DFT (LDA) predicts that Sn-substituted perovskite BaZrO3 (4 Sn on Zr sites per 8 formula units) (one special quasirandom structure relaxed to zero stress, space group P2/m, pseudocubic a ≤ b ≤ c) (remark: not checked against measurements; its symmetry isn't settled) has a cell parameter a of 4.114 Å, a unit cell parameter b of 4.114 Å, a c lattice parameter of 4.121 Å, a cell volume divided by the number of formula units of 69.76 Å³ and an average inter-octahedral bond angle at the shared anions of 176.0 deg.